First-principles data

Calculations on W occupying Ti sites at the (113) twin plane in C54 TiSi2 (solute loading 2.79 atoms nm⁻², a the shortest axis, c the longest) with r²SCAN (remark: the solute's site lies off the boundary plane) yield a minimum W–Si separation of 2.47 Å, a minimum W–Ti separation of 3.08 Å, a Bader charge qB of the W impurity of 0.02 e and a solute-induced expansion normal to the boundary (relative to the clean boundary) of 0.00 Å.